Calculated properties

compound & case & method & remark & bond-stretching force constant k between Er and its nearest C neighbor [eV/Å²] & Er–C stretching force constant for the 2nd to 3rd nearest C atoms [eV/Å²] & spring constant along the line from erbium to the 4th closest carbon atom [eV/Å²] \\
\hline
4H-CSi & Er-for-Si substitution, 4H, Si(k) site, charge state +1, 2 unpaired electrons & DFT-r2SCAN & rough, as its electronic state depends on the k-points; sensitive to a small gap between the defect's levels & 10.3 & 8.8 & 9.4 \\